Within r2SCAN, cubic intermetallic Sc$_{2}$RhGa (Fm$\bar{3}$m) is found to have a ρ of 6.17 g/cc, an energy above the convex hull of competing phases of 61 meV atom⁻¹, an E$_{coh}$ of 4.90 eV atom⁻¹ and a density of states at the Fermi level of 0.50 per eV per atom.
tetragonal Cu$_{5}$S$_{4}$ (copper sulfide) (I$\bar{4}$2m) was studied in r2SCAN+rVV10, where its ρ equals 5.10 g/cc, its energy above the convex hull of competing phases equals 8 meV atom⁻¹, its E$_{coh}$ equals 3.93 eV atom⁻¹ and its density of states at the Fermi level equals 0.63 per eV per atom.
Within r2SCAN+rVV10, rhombohedral InSbTe$_{3}$ (R3m) is found to have a ρ of 6.37 g/cc, an energy above the convex hull of competing phases of 18 meV atom⁻¹ and an E$_{coh}$ of 2.83 eV atom⁻¹.
Within r2SCAN, orthorhombic barium thorate (BaThO$_{3}$) (Pnma) is found to have a ρ of 7.58 g/cc, an energy above the convex hull of competing phases of 10 meV atom⁻¹ and an E$_{coh}$ of 6.93 eV atom⁻¹. In experiments on BaThO3 (perovskite type), the density is 7.68 g/cm³ (X-ray cell volume).
monoclinic YAlSe$_{3}$ (yttrium aluminum selenide) (P2$_{1}$/c) was studied in r2SCAN+rVV10, where its ρ equals 4.52 g/cc, its energy above the convex hull of competing phases equals 32 meV atom⁻¹ and its E$_{coh}$ equals 4.80 eV atom⁻¹.
Within r2SCAN, orthorhombic intermetallic YRuIn$_{2}$ (Cmcm) is found to have a ρ of 8.01 g/cc, an energy above the convex hull of competing phases of 29 meV atom⁻¹, an E$_{coh}$ of 4.23 eV atom⁻¹ and a density of states at the Fermi level of 0.45 per eV per atom.
AgCdGaTe3 (I-42d) was studied in r2SCAN+rVV10, where its ρ equals 5.90 g/cc, its energy above the convex hull of competing phases equals 10 meV atom⁻¹ and its E$_{coh}$ equals 2.87 eV atom⁻¹.
CsCl-type TiOs was studied in r2SCAN, where its ρ equals 13.52 g/cc, its energy above the convex hull of competing phases equals -275 meV atom⁻¹, its E$_{coh}$ equals 7.21 eV atom⁻¹ and its density of states at the Fermi level equals 0.16 per eV per atom.
rhombohedral intermetallic Dy$_{3}$Hg$_{4}$Cd (R$\bar{3}$m) was studied in r2SCAN+rVV10, where its ρ equals 12.34 g/cc, its energy above the convex hull of competing phases equals 17 meV atom⁻¹ and its density of states at the Fermi level equals 0.43 per eV per atom.
Within r2SCAN, orthorhombic TaSbO$_{4}$ (Pnna) is found to have a ρ of 7.42 g/cc, an energy above the convex hull of competing phases of -34 meV atom⁻¹ and an E$_{coh}$ of 6.07 eV atom⁻¹. In the lab, TaSbO4 (stibiotantalite, Pna21) shows a density of 7.53 g/cm³.
tetragonal ZrSbH (P4/nmm) was studied in r2SCAN, where its ρ equals 7.45 g/cc, its energy above the convex hull of competing phases equals 114 meV atom⁻¹, its E$_{coh}$ equals 4.16 eV atom⁻¹ and its density of states at the Fermi level equals 0.26 per eV per atom.
Within r2SCAN, YCu9Si2 (I41/amd) is found to have a ρ of 7.58 g/cc, an energy above the convex hull of competing phases of 41 meV atom⁻¹, an E$_{coh}$ of 4.27 eV atom⁻¹ and a density of states at the Fermi level of 0.51 per eV per atom.
CuMg2InSe4 (Pmn21) was studied in r2SCAN, where its ρ equals 4.42 g/cc, its energy above the convex hull of competing phases equals 21 meV atom⁻¹ and its E$_{coh}$ equals 3.47 eV atom⁻¹.
Nb3VC4 (Cmmm) was studied in r2SCAN, where its ρ equals 7.27 g/cc, its energy above the convex hull of competing phases equals 62 meV atom⁻¹, its E$_{coh}$ equals 7.38 eV atom⁻¹ and its density of states at the Fermi level equals 0.36 per eV per atom.
Within r2SCAN, orthorhombic NaAg$_{7}$Cr$_{8}$Hf$_{8}$S$_{32}$ (Fmm2) is found to have a ρ of 5.27 g/cc, an energy above the convex hull of competing phases of 14 meV atom⁻¹ and an E$_{coh}$ of 4.70 eV atom⁻¹.
Within r2SCAN, triclinic Ti$_{8}$SnSi$_{7}$ (titanium tin silicide) (P$\bar{1}$) is found to have a ρ of 4.70 g/cc, an energy above the convex hull of competing phases of 82 meV atom⁻¹, an E$_{coh}$ of 5.27 eV atom⁻¹ and a density of states at the Fermi level of 0.26 per eV per atom.